Calculated properties

Crystal	Space group	Method	Total magnetic moment per atom [μB per atom]
Sr3ScCrO6	R-3c, rhombohedral	r2SCAN+U	0.00
MgMnSb2S4Br2	C2/m, monoclinic	r2SCAN+rVV10	0.00
Ta2Cr2C3	C2/m, monoclinic	r2SCAN	0.00
TiSe	Pnma, orthorhombic	r2SCAN	0.00
monoclinic MnSb2S4	C2/m, monoclinic	r2SCAN+rVV10	0.00
Ba2MnO3	C2/c, monoclinic	r2SCAN+U	0.00
cubic BiMn7O12	-	r2SCAN	1.40
Ti5NbO12	C2/m, monoclinic	r2SCAN	0.05
ZnMn2S4	Fd-3m, cubic	r2SCAN	1.14
EuRh2As2	I4/mmm, tetragonal	r2SCAN	0.00
Sc3Te4	C2/m, monoclinic	r2SCAN+rVV10	0.00
Y2Sc4Al3C3	C2/c, monoclinic	r2SCAN	0.08